According to r2SCAN meta-GGA, LaNi2Pt (space group R-3m, rhombohedral) has a mean La Bader volume of 19.5 Å³, a mean Ni Bader volume of 13.7 Å³ and a mean Pt Bader volume of 19.6 Å³.